At the hybrid DFT (HSE06) level, Rb4KNaSb2 [P-6m2] shows a computed smallest direct gap of 0.763 eV.
At the MACE-MPA-0 (machine-learned potential) level, tetragonal distrontium silicate [I4/mmm, #139] shows an elastic stiffness c44 of 81.45 GPa, a polycrystalline Poisson's ratio ν (Hill average) of 0.236, a longitudinal sound velocity v_l (polycrystalline) of 6.833 km/s, a S-wave velocity of the polycrystalline material of 4.015 km/s and a Debye temperature from elastic constants of 572.8 K.
According to mTASK, ZrMo2S8 [P-3m1] has an electron effective mass of 0.64 m₀.
At the DFT (r2SCAN) level, tetragonal Pt3CuNiAl3 [I4mm, #107] ((100) plane strained biaxially by +1%) shows a c-axis lattice parameter of 14.65 Å, a calculated density of 11.57 g/cm³, a nearest-neighbor distance averaged over all atoms of 2.523 Å, a d_min(Ni–first shell) of 2.523 Å, a longest Ni bond length in the first coordination shell of 2.857 Å and an ε_zz (z normal to the (100) plane) of -0.865 %.